Formula	Symmetry	System	Theory	Remark	Result
Re on Mo's site beside O on Se's site in free-standing monolayer 2H-MoSe<sub>2</sub>	-	-	rev-vdW-DF2	not checked against measurements	association energy (isolated defects minus complex) for neutral pair from neutral constituents -0.10 eV
gaseous NiMe2	-	name: dimethylnickel	G0W0@ωB97X-D3(BJ)//ωB97X-D3(BJ)	not checked against measurements; a ground state's spin is unsure	vertical ionization energy from occupied level 19 (counted from the HOMO, degenerate levels as one) 13.9 eV; vertical ionization energy from occupied level 20 (counted from the HOMO, degenerate levels as one) 21.5 eV
amorphous Ga-Zn mixed oxide with a molar Ga-to-Zn ratio of 2:1	-	O atom (neighbours Ga at 1.82 Å (which has 4 O), Zn at 1.88 Å (4 O), Zn at 1.97 Å (4 O)), non-defective cell, melt-quench realization 1, spectrum broadened by 1 eV, photon energies calibrated using the experimental ZnO peak	LAK with a full core hole on r²SCAN geometries	not checked against measurements; a learned potential made the glass	oxygen K-edge photoabsorption cross section at peak 1 of 4 0.99 Mb; peak absorption cross section at the oxygen K edge (2nd peak out of 4) 0.75 Mb; absolute height of the 3rd of 4 oxygen K-edge absorption peaks 0.72 Mb; O K-edge XAS peak cross-section (peak 4 of 4) 0.49 Mb
wurtzite AlN	P63mc	Hf on Al's site next to Y on Al's site, charge 0, spin 1/2, about C1 symmetry, nucleus: Al with 4 N at 1.88 to 1.89 Å, 5.31 Å from the atom with the most spin	r²SCAN on HSE06 geometries	the isotropic part lacks core polarization	isotropic ²⁷Al HFCC 23.4 MHz; ²⁷Al anisotropic hyperfine constant b (A∥ = a + 2b) 1.05 MHz
the product complex of the gas-phase ligand exchange Co(tmeda)Cl2 + AlI3 → Co(tmeda)ClI + AlClI2	-	quartet; tmeda: tetramethylethylenediamine	r²SCAN-D4//ωB97X-D3(BJ)	not checked against measurements	298 K enthalpy referenced to the isolated reactants -148.2 kJ mol⁻¹
H/Si(111) (initially one H atop each surface Si) with 7.8 × 10¹⁴ cm⁻² of the H replaced by I	-	recoil ejection of I from the surface, I recoil perpendicular to and away from the surface, outermost site, 1 I–Si surface bond, cell area 1.15 nm², 0 K	RPBE on r²SCAN geometries	the same calculation in r2SCAN missed its lab check on differences between elements' cohesive energies	energy cost of removing a neutral iodine atom with all atomic positions fixed 1.81 eV
initially clean Al(111) with 7.3 O atoms added per nm²	-	recoil ejection of O from the surface, outermost O atom with 3 O-Al bonds to the surface, 10.56 eV recoil along the outward surface normal, 0.83 nm² cell, 0 K, single trajectory	r²SCAN molecular dynamics	-	net upward shift of the oxygen atom 57.34 fs into the trajectory 3.54 Å; net upward shift of the oxygen atom 72.28 fs into the trajectory 4.06 Å; net upward shift of the oxygen atom 88.89 fs into the trajectory 4.58 Å
bilayer of GaSe-type Ga2SSe (S-Ga-Ga-Se from the bottom) midway between AbbA BccB and AbbA CaaC stacking	-	bottom-up stacking notation, uppercase anions	r²SCAN+rVV10	not checked against measurements	E − E(AbbA BccB) 14.33 meV per unit cell; interlayer distance between facing atomic planes 3.361 Å; potential step ΔV (upper minus lower vacuum) 431.0 mV
step MoO<sub>2</sub>Cl<sub>2</sub>* + Si* → MoO<sub>2</sub>Cl* + SiCl* on Si-terminated Mo<sub>3</sub>Si(110) at a pre-existing Si coverage of 8.9 per nm²	-	surface cell area 1.35 nm²	optB88-vdW//rev-vdW-DF2	the same calculation in rev-vdW-DF2 missed its lab check on clean surfaces' barriers; an adsorbed state may be short-lived; the surface itself rearranges; the layer rearranges into a higher form than its reference, and a lower one may exist; a lower path, on which other bonds change too, may exist; further bonds break past the saddle	activation barrier with respect to the separately adsorbed reactants 0.84 eV
surface reaction cyclo[CH<sub>2</sub>CH<sub>2</sub>CH<sub>2</sub>CHCHCH](ads) → chd(ads) + H(ads) on Ir(100)	-	chd: 1,3-cyclohexadiene	harmonic transition-state theory on r²SCAN+rVV10//rev-vdW-DF2	the same calculation in rev-vdW-DF2 missed its lab check on barriers	decadic logarithm of the forward rate coefficient in s⁻¹ at 200 °C 10.4; decadic logarithm of the forward rate coefficient in s⁻¹ at 300 °C 10.9; decadic logarithm of the forward rate coefficient in s⁻¹ at 400 °C 11.3; log10(k<sub>rev</sub>/s⁻¹) at 300 °C, per site at unit coverages 3.8
HfO2	Pca21	Sc on Hf's site next to Ta on Hf's site, charge +1, spin 1/2, about C1 symmetry, nucleus: O with 1 Sc at 2.15 Å and 2 Hf at 2.24 Å, with the most spin	hybrid DFT (HSE06)	the electron may be partly the host's own	¹⁷O A<sub>iso</sub> -47.6 MHz; A<sub>dip</sub>(¹⁷O) (A∥ = A<sub>iso</sub> + 2A_dip) -122 MHz; ¹⁷O quadrupole coupling constant -13.8 MHz; EFG asymmetry (V<sub>xx</sub> − V<sub>yy</sub>)/V<sub>zz</sub> 0.06; spin density integrated over the atom's Voronoi cell 0.816 electrons; s-orbital spin population in the atom's PAW sphere 0.012 electrons
F on O's site in amorphous In-Ga-Zn oxide (In:Ga:Zn = 3:1:1)	-	at an O site originally bonded to In at 2.06 Å, In at 2.06 Å, In at 2.17 Å, Fermi level at the conduction band minimum, against ½F2 and ½O2	HSE06 (relaxed in HSE06)	a learned potential made the glass; not checked against measurements; one site in one model; it settled at another place or with other bonds; includes a lasting rearrangement of the glass	formation energy at charge +1 -1.70 eV
InP	No. 216	interstitial Li at the core of the 90° Shockley partial dislocation with In core atoms, Burgers vector 1/6⟨112⟩, line along ⟨110⟩, glide plane (111), core structure: glide set, with the double-period reconstruction, one defect per 16.7 Å of line	DFT (r2SCAN)	this method missed its lab check in Si; includes the potential of a charged line, which depends on the cell	dislocation binding energy of the defect with charge +1, positive if attractive 0.35 eV
atomic O adsorbed on Ni-terminated δ-Ni2Si(100) (axes b < a < c) precovered with 15.3 Si per nm²	-	1.05 nm² cell	optB88-vdW//rev-vdW-DF2	the same calculation in rev-vdW-DF2 missed its lab check on clean surfaces	formation energy (reference species: H<sub>2</sub>O(g), H<sub>2</sub>(g)) -1.55 eV; shift in adsorption energy vs. the clean surface (positive if weaker) -1.20 eV
AlAs	No. 216	Al primary knock-on atom (PKA), PKA bonded to 4 As, 144-atom supercell, T = 0 K, recoil about 3° off [-1-1-1] and 68° from the direction to a bonded neighbor, impact parameter 2.1 Å with the As atom 4.2 Å ahead, single trajectory at a PKA energy of 9.09 eV	PBEsol on r²SCAN geometries	not checked against measurements	stored defect energy after relaxation 4.61 eV
ML MoS<sub>2</sub>	-	one impact of a neutral 25 eV Ne atom, incident along the normal, aimed at a point 0.1 Å from the highest Mo atom, on a line that passes 1.77 Å from S at the top and 1.80 Å from S at the top, slab at 0 K	r²SCAN molecular dynamics	one trajectory, not a mean	E<sub>kin</sub> of the remaining atoms at the final time step (701 fs) 8.12 eV; change in potential energy ΔU at the end of the trajectory, t = 701 fs 4.71 eV; cumulative energy removed by heat-bath damping at the end of the run (t = 701 fs) 4.00 eV